Computed values

| crystal | case | method | remark | total spin magnetic moment of the cell [μB] | maximum spin magnetic moment on a single atom [μB] |
|---|---|---|---|---|---|
| antifluorite Mg₂Si | point defect Zr_{Mg}, with 2.5% zirconium | r²SCAN | doubtful: the moment doesn't fit the electron count, so bands are partly filled on this k-mesh | 1.001 | 0.334 |